compound & space group & system & functional & remark & strain normal to the (001) plane [%] \\
\hline
Au1 Cu2 Ge1 Te4 & I-42m & +3% biaxial strain in the (001) plane & DFT-r2SCAN & - & -4.121 \\
Sr4Cr3O10 & I4/mmm & +1.6% biaxial strain in the (001) plane & DFT-r2SCAN & not the ground state & -2.477 \\
Bi3 Hg4 K1 & P4/mmm & -4.5% biaxial strain in the (001) plane & DFT-r2SCAN & - & 9.226 \\
ordered W₀.₅Mo₀.₅Ge₀.₅Si₁.₅ & P4mm & +1.5% biaxial strain in the (001) plane & DFT-r2SCAN & - & -0.519 \\
Nb5 Ru1 & P4/mmm & +1% biaxial strain in the (001) plane & DFT-r2SCAN & - & -0.852 \\
C5 Nb2 Si3 & I-4m2 & -3.6% biaxial strain in the (001) plane & DFT-r2SCAN & - & 3.003 \\
Ag2CoSiTe4 & I-42m & +1.6% biaxial strain in the (001) plane & DFT-r2SCAN & - & -1.974 \\
N4 Ta1 Zr4 & I4/m & +1% biaxial strain in the (001) plane & DFT-r2SCAN & - & -0.458 \\
Cd1 Pb6 S7 & I4/mmm & -1% biaxial strain in the (001) plane & DFT-r2SCAN & - & 0.277 \\
Li1 Na1 Ra1 Se4 Sn1 & I-4 & -0.8% biaxial strain in the (001) plane & DFT-HSE06 & - & 0.830 \\
Ag1 Cd1 Cu1 Si1 Te4 & I-4 & -0.8% biaxial strain in the (001) plane & DFT-HSE06 & - & 0.905 \\
chalcopyrite ZnSiP₂ & I-42d & +0.8% biaxial strain in the (001) plane & DFT-HSE06 & - & -0.752 \\
Br1 Co1 La1 Nb2 O7 & P4/mmm & -0.75% biaxial strain in the (001) plane & DFT-r2SCAN & - & 0.656 \\
MnPd3Zn4 & P4/mmm & +1% biaxial strain in the (001) plane & DFT-PBEsol & - & -1.294 \\
ordered Mg₀.₂₅Zn₀.₂₅Hg₀.₅Te & I-42m & +2% biaxial strain in the (001) plane & DFT-HSE06 & - & -2.622 \\
Zr2CrAg & P4/mmm & -2% biaxial strain in the (001) plane & DFT-r2SCAN & - & 2.983 \\